DFT results

Task: estimate the mBEEF result for the (110) face of HfZr2Cu (P4/mmm) (11.1 Å thick layer).
Answer: workfunction 3.8 eV

Task: estimate the r2SCAN result for the (110) face of Mo2RuCu (P4mm) (4.5 Å thick layer).
Answer: workfunction 4.6 eV

Task: estimate the r2SCAN result for the (100) surface of MgMnCu2S4 (I-42m) (10.6 Å film).
Answer: workfunction 5.4 eV

Task: estimate the LDA result for the (11-20) surface of Au3Ag (P-6m2) (8.6 Å film).
Answer: workfunction 5.1 eV

Q: What does r2SCAN give for the (001) face of Pd2Al (Pnma) (7.8 Å thick layer)?
A: The workfunction is 4.5 eV.

Q: What does HISS give for a (010) surface slab of La2C2O (about 9 Å thick, orientation given in the ordered crystal's axes, with silicon in place of the outermost carbon)?
A: The workfunction is 3.3 eV.

Q: What does r2SCAN give for the (111) surface of La2NiGa6 (Fm-3m) (10.2 Å film)?
A: The workfunction is 3.8 eV.

Q: What does r2SCAN give for a (100) surface slab of SrCa2Zn2 (slab thickness of about 9 Å, surface indexed in the ordered cell)?
A: The workfunction is 2.7 eV.